Simulation summary

the aqueous cleavage of the Ge-Si bond of GeH-Si at a corner of a ten-atom cage cut from silicon and capped with H, as on a (111) face, with Si elsewhere (a cluster model of SiGe) by HF2⁻, 3 further explicit waters, etchant at 1 mol/L, direct path with no adduct; PBE0-D3(BJ)/SMD//B3LYP-D4 (remark: this method missed its lab check; the change with temperature is unreliable; ωB97M-V's barriers for Ge and SiGe are far above those from measured etch rates); log10 of the per-bond transition state theory rate in s⁻¹ at 80 °C in 1 M etchant -14.8
amorphous HfO2 with 6.7 OH per nm², reaction O-H* + MoO2Br2 → O-MoO2Br* + HBr, 1.19 nm² cell, gas at 10 Pa; transition-state theory on ωB97M-V//r2SCAN+rVV10 (remark: r2SCAN+rVV10 missed its lab check on sticking probabilities; one patch of a glass that a learned potential made; with estimated vibrations); log10 of the net turnover frequency in s⁻¹ at 150 °C, neglecting competing reactions 0.9; log10 of the net turnover frequency in s⁻¹ at 250 °C, neglecting competing reactions 3.1; log10 of the net turnover frequency in s⁻¹ at 350 °C, neglecting competing reactions 4.0; log10 of the net turnover frequency in s⁻¹ at 450 °C, neglecting competing reactions 4.0
gaseous Zr(OH)2⁻, doublet, anion of: dihydroxozirconium; ωB97X-D3(BJ); zero-point energy E_ZP 0.651 eV; maximum harmonic vibrational wavenumber 4046 1/cm
ScRhSi2 (Pnma), r2SCAN structure, axes b < a < c; PBEsol + Boltzmann transport with a constant mean free path (remark: the same calculation in r2SCAN missed its lab check; may not be converged; so anisotropic that a polycrystal's value can lie far from the mean); ordinary Hall coefficient for B ∥ a and ω_cτ ≪ 1 at 295 K (R_H < 0 for electrons) -8.51 ×10⁻¹⁰ m³/C; ordinary R_H (B ∥ b, B → 0, 295 K) 0.976 ×10⁻¹⁰ m³/C; 295 K low-field ordinary Hall coefficient (B along c, electrons negative, holes positive) 10.6 ×10⁻¹⁰ m³/C; direction-averaged initial slope dρ_H/dB of the ordinary Hall resistivity at 295 K (negative if electron-like) 1.02 ×10⁻¹⁰ m³/C
the aqueous cleavage of the Si-Si bond of SiH(OSiH3)2-SiH3 (a cluster model of silicon's native oxide) by water, 3 further explicit waters, in pure water, associative path; PBE0-D3(BJ)/SMD//B3LYP-D4 (remark: this method missed its lab check; the change with temperature is unreliable); base-10 logarithm of the per-bond Eyring rate (s⁻¹) in neat water at 80 °C -3.2; base-10 logarithm of the per-bond Eyring rate (s⁻¹) in neat water at 160 °C -1.9
reconstruction of the clean β-phase Si3N4 (0001) face, with 4.0 N removed per nm² and 3 Cl put in place of each, reaction N(surface) + 3 HCl(g) → 3 Cl(surface) + NH3(g), 1.50 nm² supercell; RPA@PBEsol//r2SCAN+rVV10 (remark: not checked against measurements; a rebuilt layer, which a real surface needn't reach; its edge-sharing tetrahedra may be unusually reactive); coverage-averaged reaction energy, 0 → this coverage -3.50 eV
pristine Ru(0001), reaction HfCp(NMe2)3 → Hf(C5H5)(NMe2)2* + NMe2* (HfCp(NMe2)3 = (cyclopentadienyl)tris(dimethylamido)hafnium) at a full inhibitor layer of trimethoxy(propyl)silane (bound by Si(nPr)(OMe)3 → SiC6H15O3* + ½ H2; 1.9 per nm²), surface cell area 1.57 nm²; rev-vdW-DF2//r2SCAN+rVV10 (remark: not checked against measurements; the inhibitors move aside, over an unknown barrier); E_TS − E(separated reactants) 2.28 eV; activation barrier relative to the adsorbed state 2.93 eV; E_TS(inhibited) − E_TS(uninhibited), each at its best site 4.05 eV
AlP (F-43m, #216), Sb_P at the ISF on the (111) plane, q = 0, with respect to the same defect in the bulk; PBEsol on rescaled r2SCAN geometries (VASP) (remark: not checked against measurements); site energy at 0.4 Å from the fault center toward the anion face (hexagonal stacking) -0.020 eV; E_site at d = 2.8 Å from the fault center (cation-face side, hexagonal layer) -0.014 eV